Simulation summary

bare Cu(111), surface Cu atom (bonded to 9 Cu, and to N of the adsorbate; 0.1 Å above the adsorbate-free surface's top heavy atom; one of 4 alike) beside the adsorbed product of the step N2H4 → NH2* + NH2* (N2H4 dissociates at its N-N bond), coverage 1.14 per nm² by r2SCAN on r2SCAN+rVV10 geometries (remark: the product may have lower forms) -> Bader charge of Cu (ground state) 0.20 e, Bader charge of Cu (with the core hole, counting its charge) 0.69 e